Calculated properties

compound & space group & case & theory & remark & NQCC of ⁶¹Ni [MHz] \\
\hline
monoclinic HfO2 & P21/c & Ni on Hf's site, charge +1, spin 1/2, about C1 symmetry, nucleus: Ni with 6 O at 1.84 to 2.06 Å, part of the defect, 1.95 Å from the atom with the most spin & DD-PBE0 on HSE06 geometries & not checked against measurements; a lower, rearranged state exists; the ground state is unsure; the sign means little, as η is near 1 & -14.8 \\